DFT results

* Co1 Ni1 Pt1 Ru1 (space group Pmmm): MS2 (remark: doubtful: it includes the strain energy of another functional's geometry) formation energy 0.0 eV/atom
* N3 Nb2 Zr4 (space group C2/m): MACE-MPA-0 (machine-learned potential) formation energy -1.1 eV/atom
* Au3 Na3 Sb2 (space group R-3m): MACE-MPA-0 (machine-learned potential) formation energy -0.4 eV/atom
* PrHfCo5 (space group P63/mmc): PBE formation energy -0.1 eV/atom
* Ag3 W4 (space group Fmm2): RPBE (remark: doubtful: it includes the strain energy of another functional's geometry) formation energy 0.4 eV/atom
* Ag1 Co1 (space group Fdd2): PBE formation energy 0.4 eV/atom
* Mn3Fe4Co (space group C2/m): RPBE (remark: doubtful: it includes the strain energy of another functional's geometry) formation energy 0.1 eV/atom
* Bi1 O3 Ti1 (space group Pm-3m): TPSS (remark: doubtful: it includes the strain energy of another functional's geometry) formation energy -2.1 eV/atom
* ordered GeS0.8Se0.2 (space group I4/mmm): revTPSS (remark: doubtful: it includes the strain energy of another functional's geometry) formation energy -0.2 eV/atom
* Ge2 Hf1 O6 Sn1 (space group P4/mmm): PBE formation energy -1.6 eV/atom
* Cr2 Fe2 Ge2 Lu1 (space group Pnnm): PBE formation energy -0.2 eV/atom
* Ag1 K1 Na2 O2 (space group I4mm): PBEsol formation energy -1.0 eV/atom
* C8 Si7 Ti1 (space group P3m1): r2SCAN formation energy -0.3 eV/atom
* Pb3 Si2 Sn3 (space group P3m1): PET-MAD-S 1.6 (machine-learned potential) formation energy 0.2 eV/atom
* ordered Sn0.75Ge0.25O (space group Cm): PBE (remark: doubtful: it includes the strain energy of another functional's geometry) formation energy -1.0 eV/atom
* Ir1 Si2 V1 Zr1 (space group I-4m2): SevenNet-0 (machine-learned potential) formation energy -0.8 eV/atom
* Br2 Cu1 F1 V1 (space group P2/m): LDA (remark: doubtful: it includes the strain energy of another functional's geometry) formation energy -1.0 eV/atom
* Ga1 Pb1 Ta6 (space group Pm-3): SCAN (remark: doubtful: it includes the strain energy of another functional's geometry) formation energy 0.0 eV/atom
* Al4 Cu3 Ni1 (space group R3): PBEsol formation energy -0.3 eV/atom
* C2 Mg1 P2 Zn1 (space group Pmm2): PET-OMAD-S (machine-learned potential) formation energy 0.2 eV/atom
* O4 V1 W1 (space group P2_1/c), spins ferromagnetic: r2SCAN (remark: doubtful: it includes the strain energy of another functional's geometry) formation energy -2.4 eV/atom
* hexagonal zinc(II) sulfide, started as wurtzite: PBE formation energy -0.8 eV/atom; vs measured: ZnS (phase not stated): formation enthalpy -206 kJ/mol (298 K)
* As2 Ti1 W1 (space group Imm2): AM05 (remark: doubtful: it includes the strain energy of another functional's geometry) formation energy -0.5 eV/atom
* C3 Mo1 Nb2 Ta1 (space group R3m): r2SCAN+SOC (remark: doubtful: it includes the strain energy of another functional's geometry) formation energy -0.6 eV/atom
* Cu2 F2 O1 (space group C2/m): rev-vdW-DF2 formation energy -1.2 eV/atom
* As4 Ba1 La1 Pd4 (space group C2/m): PBEsol formation energy -0.9 eV/atom
* Fe2CoPtNi4 (space group Pmmm): PET-OMat-S (machine-learned potential) formation energy -0.1 eV/atom
* Hf1 O6 Sr2 Ti1 (space group P4/mmm): PBE formation energy -3.2 eV/atom
* Cl5 In2 Na3 (space group C2/m): PBEsol (remark: doubtful: it includes the strain energy of another functional's geometry) formation energy -1.4 eV/atom
* dirubidium molybdate (space group Fd-3m): PBE formation energy -2.2 eV/atom; vs measured: Rb2MoO4 (C2/m): formation enthalpy -1493.7 kJ/mol, or -2.2116 eV/atom
* Hf2 Se5 Te3 Zr2 (space group Pm): LDA (remark: doubtful: it includes the strain energy of another functional's geometry) formation energy -1.2 eV/atom
* Hf1 N3 Nb1 Zr1 (space group P3m1): PET-MAD-S 1.6 (machine-learned potential) formation energy -1.7 eV/atom